DFT results

| Crystal | System | Functional | Remark | Activation barrier from the adsorbed reactant [eV] | Energy of the transition state relative to the gas-phase reactant [eV] | Energy of the transition state less that on the clean surface, both relative to the gas [eV] |
|---|---|---|---|---|---|---|
| reaction Ir(C2H4)2(acac)* → Ir(C2H4)2* + acac* on Ir(211) precovered with 1.6 acac per nm² | 1.82 nm² cell, acac: acetylacetonate | optB88-vdW//rev-vdW-DF2 | the same calculation in rev-vdW-DF2 missed its lab check on clean surfaces' barriers; the layer has a lower arrangement that the search missed; the layer rearranges into a higher form than its reference, and a lower one may exist; the search may have missed a lower arrangement of the layer; DFT didn't follow the whole path | 0.38 | -2.22 | 0.95 |